Simulation summary

formula  method  remark  result
O2 on Ir(111), bare  the mean of r2SCAN and BEEF-vdW  may be unconverged  surface work function φ prior to O$_2$ adsorption 5.63 eV
O/Ta(110) adsorption system  r2SCAN (VASP, free layers: 2, k points: 12, layers: 4, spin orbit: False)  -  adsorption energy of atomic oxygen at 1/4 monolayer coverage -5.28 eV; Δφ(θ = 1/4 ML) -0.47 eV
germanium migrating along the O-Si(IV)-O linkage at the interface between Si(110) and SiO$_2$ at a strain of -0.1% and a total charge of +1 (model A, around site 21, Si-O-Si angles of 141° and 117°)  r2SCAN (VASP, relaxed)  -  formation energy relative to the equally charged host, with the atom's chemical potential taken in crystalline Si 4.43 eV; migration energy barrier 0.18 eV
arsenic dopant occupying germanium site 5, surrounded by 3 Ti, 2 Ge and 1 Si, in the film of an a-Ti$_{0.33}$(Si,Ge)0.67-on-Si$_{0.5}$Ge$_{0.5}$ contact (sample 4)  a tunnelling model on HSE06 + spin-orbit coupling  -  log₁₀[ρ$_c$/(Ω cm²)] -9.03
oxygen on Ru(0001), after 1000 L of O2 at 250 K  kinetic Monte Carlo on BEEF-vdW (VASP)  -  oxygen coverage θ$_O$ 0.80 ML
oxygen on the (110) face of niobium subjected to +2% strain  r2SCAN (our DFT code, free layers: 2, k points: 12, layers: 4, vacuum ang: 18)  -  adsorption energy of atomic oxygen at 1/4 monolayer coverage -5.15 eV; Δφ(θ = 1/4 ML) -0.17 eV
Σ17(410) grain boundary in Mo (structure 2) with a vacancy at the large-volume site  PET-MAD (a learned potential)  -  grain boundary segregation energy per defect -0.256 eV; interfacial energy of the grain boundary 3.00 J m⁻²; grain boundary expansion 0.666 Å
Sb for Ge in plane 4 (site 6, with 2 Ge and 2 Si as neighbours) at a contact of amorphous Ti0.50(Si,Ge)0.50 on Si0.5Ge0.5, wide sample 6  HSE06 + spin-orbit coupling  -  impurity segregation energy from the bulk -0.852 eV; n-SBH change -0.508 eV
nitrogen migrating across the O–Si(IV)–O unit around site 79 in SiO$_2$ glass (model A, 137° and 138° Si–O–Si bridges)  HSE06 (CP2K, on a learned potential's structure)  -  formation energy referenced to the atom in crystalline Si 3.00 eV; E$_{final}$ − E$_{initial}$ for the jump -0.125 eV
O2 on a monolayer of Zn on Co(0001), bare  PET-MAD (a learned potential, free layers: 2, layers: 4)  -  ΔE‡(O$_2$ dissociation) 0.00 eV; dissociative adsorption energy of O$_2$ -4.94 eV
Ge hopping along Si²⁺-S(for O)-Si⁴⁺ at a Si(001)/SiO2 interface, model A (across 19: Si-O-Si 144°)  PET-MAD (a learned potential)  -  formation energy referenced to the atom in crystalline Si 3.65 eV; E$_{final}$ − E$_{initial}$ for the jump 0.288 eV
C_Si defect coordinated to 2 Ge and 2 Si at site 2 in plane 4 of Si$_{0.5}$Ge$_{0.5}$/a-Ti$_{0.62}$(Si,Ge)0.38 junction sample 1  HSE06 + spin-orbit coupling  -  impurity segregation energy from the bulk -0.167 eV; n-SBH change 0.0515 eV
Se-doped a-Ti$_{0.50}$Ge$_{0.50}$/Ge contact sample 1 (dopant on Ge site 3, layer 2, coordination: 1 Ti + 4 Ge)  a tunnelling model on r2SCAN (VASP, relaxed)  -  log₁₀[ρ$_c$/(Ω cm²)] -9.51
oxygen on the (111) face of aluminum subjected to -4.8% strain  r2SCAN (VASP, free layers: 2, k points: 12, layers: 4)  -  adsorption energy of atomic oxygen at 1/4 monolayer coverage -4.51 eV; differential O chemisorption energy (1/4 → 1/2 ML) -4.51 eV; E$_{ads}$(O) from 1/2 to 1 ML -4.80 eV; Δφ(θ = 1/4 ML) 0.02 eV; perpendicular O–substrate stretch at θ = 1/4 ML 433 cm-1
Cu Σ5(310) grain boundary with C at both interstitial site 1 and the loose substitutional site  LDA (CP2K, on a learned potential's structure)  -  specific GB resistivity γ 1.133 fΩ m²
O/Re(0001) adsorption system  the mean of r2SCAN and BEEF-vdW  -  adsorption energy of atomic oxygen at 1/4 monolayer coverage -3.56 eV; differential O chemisorption energy (1/4 → 1/2 ML) -3.42 eV; E$_{ads}$(O) from 1/2 to 1 ML -2.99 eV; perpendicular O–substrate stretch at θ = 1/4 ML 538 cm-1; energy change on swapping the surface and subsurface layers under oxygen 0.00 eV per atom
formation of H$_3$Sn–Ga(SiH$_3$)–NH$_2$ from Ga(SiH$_3$) and H$_3$Sn–NH$_2$ by insertion  CCSD(T) (Psi4, jul-cc-pV(D+d)Z)  -  binding energy E$_b$ of the complex 55.95 kJ/mol; barrier to insertion -5.44 kJ/mol; reaction energy E$_{rxn}$ -169.30 kJ/mol
B substituting for Ge in the film of an amorphous Ti$_{0.50}$(Si,Ge)0.50 contact on Si$_{0.5}$Ge$_{0.5}$ (site 1, 5 Ti and 1 Ge neighbors, sample 13)  r²SCAN  -  dopant-induced volume change 0.877 Å³; residual energy (dopant removed) 6e-05 eV; magnitude of the volume change remaining once the dopant is removed 0.045 Å³
sample 3 of the contact of amorphous Ti$_{0.50}$Si$_{0.50}$ on silicon with Si replaced by Ga at plane 4, site 1 (4 Si neighbours)  r²SCAN  -  dopant-induced volume change 0.468 Å³; residual energy (dopant removed) 0.0012 eV; magnitude of the volume change remaining once the dopant is removed 0.0099 Å³
a Σ3(111) grain boundary in Ir with B in hole 1  PET-MAD (a learned potential)  -  grain boundary segregation energy per defect -0.679 eV; interfacial energy of the grain boundary -1.63 J m⁻²; grain boundary expansion 1.04 Å
S-doped a-Ti$_{0.50}$Ge$_{0.50}$/Ge contact sample 1 (dopant on Ge site 4, layer 2, coordination: 1 Ti + 4 Ge)  PET-MAD (a learned potential, unrelaxed)  -  impurity segregation energy from the bulk -1.12 eV
sample 2 of the Si/amorphous Co$_{0.50}$Si$_{0.50}$ junction with Si replaced by As at site 4 of the film (neighbour shell of 4 Co and 1 Si)  a tunnelling model on r2SCAN (VASP, unrelaxed)  -  log₁₀[ρ$_c$/(Ω cm²)] -8.81
a Σ11(113) grain boundary in Ir with N in hole 1, in a 2-fold cell  r2SCAN (CP2K, on a learned potential's structure)  -  specific GB resistivity γ 0.3482 fΩ m²
sample 23 of the contact of amorphous Ti$_{0.50}$Si$_{0.50}$ on silicon with Si replaced by B at plane 5, site 1 (4 Si neighbours)  PET-MAD (a learned potential, unrelaxed)  -  impurity segregation energy from the bulk -0.0193 eV
O-decorated Σ17(410) boundary in Cu (interstitial position 1)  r²SCAN  -  grain boundary segregation energy per defect -1.01 eV; interfacial energy of the grain boundary 0.366 J m⁻²; grain boundary expansion 0.612 Å; specific GB resistivity γ 0.6231 fΩ m²
oxygen on Pd(111)  BEEF-vdW (VASP)  -  adsorption energy of atomic oxygen at 1/4 monolayer coverage -1.11 eV; Δφ(θ = 1/4 ML) 0.62 eV
atomic oxygen on the Zr(0001) surface following a 3 L O$_2$ exposure at 350 K  kinetic Monte Carlo on PET-MAD (a learned potential)  -  oxygen coverage θ$_O$ 0.62 ML
S-doped Cu Σ9(221) grain boundary (small-volume substitutional site)  r2SCAN (VASP, on a learned potential's structure, coarse mesh)  -  grain boundary segregation energy per defect -0.433 eV
Sn-doped a-Ti$_{0.50}$Si$_{0.50}$/Si contact sample 15 (dopant on Si site 4, layer 2, coordination: 1 Ti + 4 Si)  HSE06 + spin-orbit coupling  -  impurity segregation energy from the bulk -0.168 eV; n-SBH change -0.062 eV
oxygen adlayer on an Ir(ML)/Ir/Os(0001) stack subjected to -5% strain  r2SCAN (VASP, free layers: 2, k points: 12, layers: 4, spin orbit: False)  -  adsorption energy of atomic oxygen at 1/4 monolayer coverage -1.71 eV; differential O chemisorption energy (1/4 → 1/2 ML) -1.02 eV; Δφ(θ = 1/4 ML) 0.20 eV; perpendicular O–substrate stretch at θ = 1/4 ML 571 cm-1
a Σ5(310) grain boundary in Mo with P in hole 1 and Cl for its roomy atom  r2SCAN (CP2K, on a learned potential's structure)  -  specific GB resistivity γ 1.371 fΩ m²
formation of H$_3$Si–Al(OH)–NH$_2$ from Al(OH) and H$_3$Si–NH$_2$ by insertion  CCSD(T) at the basis limit  -  binding energy E$_b$ of the complex 23.96 kJ/mol; barrier to insertion 63.60 kJ/mol; reaction energy E$_{rxn}$ -115.30 kJ/mol